Calculated properties

At the r2SCAN+rVV10 level, BaAg2ZrS4 [I222] shows an elastic stiffness C11 of 82.4 GPa, an elastic stiffness C12 of 37.5 GPa, an elastic stiffness C13 of 30.9 GPa, an elastic stiffness C22 of 57.6 GPa, an elastic stiffness C23 of 25.5 GPa and an elastic stiffness C33 of 61.7 GPa.

At the r²SCAN level, YAg₂Zn₉ [R3̄m, no. 166] shows a theoretical Eg of 0.00 eV.

At the r2SCAN+rVV10 level, C₂₂H₃₀N₄O₆ [P1̄, no. 2] shows a ⟨q_Bader⟩(C) of 0.35 e, a ⟨q_Bader⟩(H) of 0.14 e, a ⟨q_Bader⟩(O) of -1.24 e and a ⟨q_Bader⟩(N) of -1.08 e.

At the r2SCAN+rVV10 level, Ba₂GeSe [Cmcm, no. 63] shows a formation enthalpy of -1.53 eV per atom.

According to r²SCAN, Y₆AgS₅ [C2/m, no. 12] (remark: metallic, and in good metals electrons carry most of the heat) has a bulk-to-shear modulus ratio of 1.83, a speed of longitudinal sound waves of 5.48 km/s, a shear wave velocity of 3.08 km/s, a mean sound velocity vm of 3.43 km/s, a Debye temperature of 365 K and a minimal lattice thermal conductivity (k_min) of 0.83 W/mK.

According to r²SCAN, PdCuIn4 [P4/mmm] has a minimum copper–indium bond distance d_min of 2.73 Å and a minimum palladium–indium bond distance d_min of 2.76 Å.

According to r²SCAN, CuSnIrS₄ [Imma, no. 74] has an electron effective mass along the a axis of 0.45 mₑ, an electron effective mass along the c axis of 0.46 mₑ and a me*[010] of 0.60 mₑ.

According to r2SCAN+U+rVV10, In₂CrF₅ [C2/m, no. 12] has an average Bader volume of In of 27.4 Å3, an average Bader volume of Cr of 7.5 Å3 and an average Bader volume of F of 14.1 Å3.